Simulation summary

ordered Cd<sub>0.4</sub>Zn<sub>0.6</sub>Se<sub>0.8</sub>Te<sub>0.2</sub> (100) surface [Imm2], 6.3 Å film by DFT-PBE → electron affinity 3.98 eV
Sb<sub>2</sub>Se<sub>2</sub>Te [R3m] by r2SCAN+D3(BJ) → calculated widest DOS gap near the Fermi level E<sub>F</sub> 0.543 eV, calculated highest occupied to lowest unoccupied eigenvalue gap 0.543 eV
Ti<sub>4</sub>Ta<sub>2</sub>NbMoC<sub>8</sub> [Pm] by PET-OMAD-S (machine-learned potential) → arithmetic mean of the Voigt and Reuss shear moduli 158.9 GPa, modulus of elasticity (Hill average) 396.9 GPa, highest phonon frequency at q = 0 for the cell used in the calculation 713.2 cm⁻¹, mixing enthalpy with respect to R3m Ti<sub>2</sub>TaNbC<sub>4</sub> and R3m Ti<sub>2</sub>TaMoC<sub>4</sub> 2.159 meV atom⁻¹, Poisson's ratio (Voigt–Reuss–Hill average) 0.249, polycrystalline longitudinal sound velocity 7.513 km s⁻¹
Pb<sub>3</sub>S<sub>2</sub>Se [I4/mmm] by DFT-PBEsol → softest optical mode frequency at q = 0 (negative if unstable) 27.72 cm⁻¹
InGa3Se4 [P21/m], neutral Ga vacancy (site 2 of 3), 32-atom cell by r2SCAN+D3(BJ)-ATM (remark: doubtful: the moment doesn't fit the electron count, so bands are partly filled on this k-mesh) → total spin moment m<sub>s</sub> of the cell 0.656 Bohr magnetons, maximum spin magnetic moment on a single atom 0.100 Bohr magnetons
TiO<sub>2</sub> [P6<sub>2</sub>22] by DFT-PBE → calculated band gap E<sub>g</sub> 3.33 eV; vs experimental value: TiO2 (tetragonal): band gap = 3.05 eV
PtNiSi<sub>2</sub> (010) surface [Pmc2<sub>1</sub>], 17.4 Å film by DFT-PBEsol → electronic density of states near the Fermi level (within about 0.2 eV) 0.422 states/eV per atom
FeTi<sub>2</sub>S<sub>4</sub> (001) surface [C2/m], 5.0 Å film by DFT-r2SCAN (remark: doubtful) → electronic density of states near the Fermi level (within about 0.2 eV) 0.589 states/eV per atom
ordered Nb<sub>0.5</sub>Ta<sub>0.5</sub>VO<sub>4</sub> [Pm] by DFT-PBE → magnetic moment per atom 0.33 μB per atom
GeSb<sub>2</sub>SeTe<sub>3</sub>, Te<sub>Se</sub>[0] center in a sheet, 28-atom cell by DFT (LDA) (remark: doubtful) → ionization potential 4.57 eV
MgZn<sub>2</sub>Cd<sub>3</sub>O<sub>6</sub> [C2] by DFT-PBE → electron effective mass m* 0.08 m_e
Ge<sub>3</sub>As<sub>4</sub> [I-43d], Al<sub>Ge</sub> center, 1 in 12 by PBE+rVV10L (remark: doubtful: it includes the strain energy of another functional's geometry) → substitution energy -0.32 eV
InGaAl4N6 [Cm] by DFT-PBE → electron effective mass m* 0.25 m_e
HfTiN2 [P4/mmm], neutral N vacancy (next to 4 Hf and 2 Ti), 32-atom cell by DFT-PBEsol → electronic density of states near the Fermi level (within about 0.4 eV) 0.413 states/eV per atom
GeBi<sub>2</sub>Sb<sub>2</sub>Te<sub>7</sub> [P-3m1], I<sub>Te</sub> center (next to 3 Ge and 3 Sb), 1 in 21 by rev-vdW-DF2 → substitution energy -0.10 eV
Ti [Fm-3m], (110) surface, 5.7 Å film by WC → electronic density of states near the Fermi level (within about 0.2 eV) 1.821 states/eV per atom
Cd<sub>6</sub>Te<sub>2</sub>S<sub>3</sub>Se [Cm] by DFT-PBE (remark: doubtful: it includes the strain energy of another functional's geometry) → heat of formation -0.55 eV/atom
BiSbTe3, neutral Te-on-Bi antisite in a sheet, 20-atom cell by DFT (LDA) (remark: doubtful) → work function Φ 5.02 eV
ordered InSe<sub>0.5</sub>S<sub>0.5</sub> [Pmn2<sub>1</sub>] by DFT-PBE → mean atomic volume 27.3 Å^3/atom
tetragonal CrB by DFT-PBEsol → electronic density of states near the Fermi level (within about 0.4 eV) 0.617 states/eV per atom
MoGeSi [I4mm], (110) surface, 4.6 Å film by revPBE → work function Φ 4.27 eV
Rb<sub>4</sub>Pd<sub>3</sub>Ni<sub>3</sub>S<sub>8</sub> [C2], Ni<sub>Pd</sub>[0] center (site 3 of 3), 36-atom cell by DFT-r2SCAN → average outward breathing displacement of the defect's nearest neighbours -0.133 Å, largest displacement of a host atom 0.142 Å
Si<sub>3</sub>CGe<sub>2</sub> [Cm], As<sub>C</sub> center (site 2 of 2), 1 in 6 by DFT-r2SCAN → lattice parameter a 13.71 Å, cell length b 3.708 Å, c-axis length 8.660 Å, average distance from the impurity site to the 4 nearest atoms 2.411 Å, relative change in volume per atom 4.047 %
InAlAsSb [P3m1], Sn substituting for In, 1 in 9 by DFT-PBE (remark: doubtful: it includes the strain energy of another functional's geometry) → substitution energy 0.66 eV